First-principles data

According to r²SCAN, rhombohedral NbAl5 (space group R-3c) has a net magnetic moment μ of 0.00 μ_B/atom.
According to r²SCAN, orthorhombic CoRuSiP (space group Pmn2_1) has a heat of formation of -0.57 eV per atom.
At the r²SCAN level, rhombohedral Pt3H2 (space group R-3c) shows a calculated E_gap of 0.00 eV.
At the Meep, on r2SCAN level, monoclinic TaNbMoSi6 (space group P2/m) shows a wire-grid PER at 365 nm of 57.9 dB and a WGP transmittance at 365 nm of 57 %.
At the PBEsol level, orthorhombic Sc3SiSe2 (space group Immm) shows an electrical resistivity of a square nanowire 8 nm wide at room temperature of 27.3 μΩ·cm.
At the r2SCAN+rVV10 level, Y3Se4 (space group Cmmm) shows a net magnetic moment μ of 0.00 μ_B/atom.
According to r2SCAN+rVV10, orthorhombic LaO(O3) (space group Pmn2_1) has a bulk modulus K of 95 GPa.
At the r2SCAN, harmonic level, monoclinic CdAu2SnS4 (space group P2/c) shows a r2SCAN frequency of the lowest optical mode at Γ (negative values denote imaginary frequencies) of 27 1/cm, a highest zone-centre mode frequency from r²SCAN, neglecting LO–TO splitting of 410 1/cm, a minimum r2SCAN phonon frequency at cell-doubling zone-boundary points (negative if imaginary) of 16 1/cm, a wavenumber of the largest imaginary mode at the r²SCAN level (written as negative, 0 if absent) of 0 1/cm, a highest phonon frequency calculated with r2SCAN of 410 1/cm and an average phonon frequency ⟨ω⟩ calculated with r2SCAN of 181 1/cm.